DFT results

Formula  Case  Functional  Remark  Result
β-Si3N4(0001) with 6.0 NH2 and 6.0 NH per nm², after adsorbing 1.3 HCl per nm²  1.50 nm² cell  r²SCAN+rVV10  -  q_N from Bader analysis before modification, averaged over surface N that will bond to 1 added H -1.57 e; mean net atomic charge (Bader) after modification, surface N with 1 added H neighbours -1.47 e
fluorinated MgO(111) (13.1 bridging F/nm²) after O → 2 F exchange at 6.6 sites per nm²  surface area of 0.92 nm² per cell  r²SCAN+rVV10  a rebuilt layer, which a real surface needn't reach  q_Mg from Bader analysis before modification, averaged over surface Mg that will bond to 1 added F 1.75 e; mean net atomic charge (Bader) after modification, surface Mg with 1 added F neighbours 1.76 e; mean interatomic distance prior to modification along the retained back-bonds to F and O neighbours, for surface Mg later bound to 1 newly introduced F 2.058 Å; mean bond distance ⟨r⟩ after surface treatment for the surviving backbonds to F and O of a surface Mg atom with 1 newly attached F 2.062 Å
amorphous InGaZnO4 with 12.0 HCl nm⁻² adsorbed on the clean surface  surface area of 1.16 nm² per cell  r²SCAN+rVV10  a rebuilt layer, which a real surface needn't reach; one patch of a glass that a learned potential made  mean Bader charge before the modification, lifted surface Zn bonded to 4 Cl of the added atoms 1.28 e; average Bader charge after modification on lifted surface Zn bonded to 4 added Cl 1.18 e
GaN(0001) (0.75 ML OH and 0.25 ML H2O filling the Ga top sites) + 3.8 HCl adsorbed per nm²  surface area of 1.05 nm² per cell  r²SCAN+rVV10  a rebuilt layer, which a real surface needn't reach; the polar slab has an unscreened field; the starting surface has a lower form  q_O from Bader analysis before modification, averaged over surface O that will bond to 1 added H -1.26 e; mean net atomic charge (Bader) after modification, surface O with 1 added H neighbours -1.27 e
S/NiAl(110) with 13.0 S atoms nm⁻² adsorbed on the originally clean surface  surface area of 0.92 nm² per cell  r²SCAN+rVV10  a rebuilt layer, which a real surface needn't reach  q_Ni from Bader analysis before modification, averaged over surface Ni that will bond to 2 added S -1.81 e; mean net atomic charge (Bader) after modification, surface Ni with 2 added S neighbours -0.56 e; starting mean length of the surviving Ni–Al back bonds at surface Ni to which 2 added S will be bonded 2.427 Å; d_bb(Ni–Al), mean over intact back bonds, after modification, surface Ni bonded to 2 added S 2.554 Å
half-monolayer (2×1)-O structure on Mo(110), with O in threefold-coordinated hollows, after adsorbing F at an areal density of 21.5 × 10¹⁴ cm⁻²  surface area of 1.12 nm² per cell  r²SCAN+rVV10  a rebuilt layer, which a real surface needn't reach  mean Bader charge before the modification, lifted surface Mo bonded to 6 F of the added atoms 0.62 e; average Bader charge after modification on lifted surface Mo bonded to 6 added F 2.20 e; mean interatomic distance r(Mo–Mo) in the intact back bonds before the surface is modified, for a lifted surface Mo that goes on to bind 6 added F 2.723 Å; bond length d_avg after modification (unbroken backbonds to Mo neighbors, lifted surface Mo coordinated to 6 added F) 2.723 Å
initially bare InP(110), after adsorbing 0.7 HCl per nm²  1.47 nm² cell  r²SCAN+rVV10  -  q_In from Bader analysis before modification, averaged over surface In that will bond to 1 added Cl 0.87 e; mean net atomic charge (Bader) after modification, surface In with 1 added Cl neighbours 1.14 e; starting mean length of the surviving In–P back bonds at surface In to which 1 added Cl will be bonded 2.512 Å; d_bb(In–P), mean over intact back bonds, after modification, surface In bonded to 1 added Cl 2.568 Å
Br-covered Si(100) at 3.4 Br atoms/nm², starting from the clean p(2×2) buckled-dimer surface  surface area of 1.18 nm² per cell  r²SCAN+rVV10  -  q_Si from Bader analysis before modification, averaged over surface Si that will bond to 1 added Br -0.02 e; mean net atomic charge (Bader) after modification, surface Si with 1 added Br neighbours 0.61 e; avg. Si-Si back bond length, surface before modification, intact bonds, surface Si with 1 added Br 2.352 Å; mean bond distance from surface Si carrying 1 added Br to its back-bonded Si neighbors, intact bonds, after modification 2.378 Å